Simulation summary

Within DFT (LDA), the (100) surface of Ag2CuSn (Pmn21) (4.6 Å film) (remark: doubtful: it includes the strain energy of another functional's geometry) is found to have a specific surface energy of 0.98 J/m2.
Within DFT-PBEsol, In4NP3 (P-43m) (remark: doubtful) is found to have an electronic density of states near the Fermi level (within about 0.4 eV) of 0.061 states/eV per atom.
Within PET-OMAD-S (machine-learned potential), the (100) ordered Ge0.25Si0.75 surface (P2/m) (12.8-Å-thick slab passivated with hydrogen) is found to have an excess energy per unit surface area vs. the bulk and free H2 molecules of 0.183 J/m2.
Within DFT-r2SCAN, the (100) CuPSiZr surface (P4/nmm) (3.6-Å-thick slab) is found to have a WF of 4.67 eV.
Within DFT-r2SCAN, ordered Zn0.5Cd0.5InAlO4 (Imm2) is found to have a conduction-band effective mass of 0.27 m_e.
Within DFT (LDA), CuNi11Al4 (Pm-3m) (remark: doubtful: it includes the strain energy of another functional's geometry) is found to have a formation energy of -0.39 eV/atom.
the (11-20) Ga2NP surface (P3m1) (3.5-Å-thick slab) was studied in DFT-PBEsol, where its specific surface energy equals 0.38 J/m2.
the (100) Ag3Sb surface (Pmmn) (4.9-Å-thick slab) was studied in r2SCAN+D4, where its calculated E_gap equals 0.00 eV. When bulk Ag3Sb (phase not stated) is measured, the band gap is 0 eV (metallic, no gap).
Co4Ru3 (C2/m) was studied in PET-OMat-S (machine-learned potential) (remark: without LO-TO splitting), where its top zone-centre optical mode equals 239 cm^-1.
A (010)-oriented film of NiP3Si2 (around 11 Å in thickness, indices relative to the ordered structure's axes) was studied in rev-vdW-DF2, where its electronic density of states near the Fermi level (within about 0.2 eV) equals 0.415 states/eV per atom.
Within PBEsol+D3(BJ), GeNa4O5SSi (Cm) is found to have a conduction-band effective mass of 0.43 m_e.
Within DFT-r2SCAN, ordered ZnSe0.5S0.5 (P-4m2) is found to have a mean atomic volume of 21.1 Å3/atom.
Within DFT-PBE, ordered Ga0.8Al0.2As (R3m) is found to have a lowest zone-centre optic mode frequency (negative when imaginary) of 42.71 cm^-1.
Ta substituting for Nb (site 1 of 2) in NbTiSiGe (Pmmm) (25% Ta) was studied in optB88-vdW, where its electronic density of states near the Fermi level (within about 0.4 eV) equals 0.514 states/eV per atom.
Al6C2N13Sc9 (Cm) (closely spaced impurity pair) was studied in DFT-PBE, where its calculated energy of the lowest unoccupied state relative to the highest occupied state equals 0.097 eV.
N incorporated on the O sublattice (N(O)) (next to 2 Ge and 1 Hf) in Ge2HfO8Si (Cmmm) (12.5% N substitution) was studied in DFT-PBEsol (remark: doubtful), where its largest atomic spin magnetic moment equals 0.505 Bohr magnetons.
Si substituting for Al in FeAl (Pm-3m) (1 in 16) was studied in DFT-PBE, where its substitution energy E_sub equals -0.62 eV.
The (11-20) surface of MgCdZnO3 (P3m1) (4.6 Å film) was studied in DFT-PBEsol, where its VBM depth below vacuum equals 5.46 eV.
ordered Hf0.25Zr0.75Si2 (C222) was studied in DFT-PBE, where its electronic density of states near the Fermi level (within about 0.4 eV) equals 0.343 states/eV per atom.
The (11-20) surface of InAl4P3As2 (R3m) (6.0 Å film) was studied in DFT-PBE, where its specific surface energy equals 0.76 J/m2.
the (100) Al2Ga surface (C2/m) (21.0-Å-thick slab) was studied in DFT-PBEsol (remark: doubtful), where its electronic density of states near the Fermi level (within about 0.2 eV) equals 0.385 states/eV per atom.
ordered Sc0.25Al0.75N (Pm-3m) was studied in DFT-PBE, where its highest zone-center phonon frequency of the computed cell equals 692.8 cm^-1 and its mixing energy relative to ScN and AlN in the Fm-3m structure equals 150.0 meV atom⁻¹.
Within DFT-PBE, a neutral vacant S site (Va(S)) (site 1 of 3) in ordered CdS0.75Se0.25 (P3m1) (periodic cell with 32 atoms) is found to have an average outward breathing displacement of the defect's nearest neighbours of -0.201 angstrom and a maximum atomic displacement in the host lattice of 0.765 angstrom.
Within DFT (LDA), a two-dimensional structure of S4SnTi (P2/m) (1 layer thick) (remark: doubtful: it includes the strain energy of another functional's geometry) is found to have a formation energy of -0.85 eV/atom.